First-principles data

When monoclinic Pt3PdSi4 (platinum palladium silicide) (#6) is calculated with DFT-r2SCAN, the electronic DOS in a window of about ±0.2 eV centered on the Fermi energy is 0.214 states/eV per atom.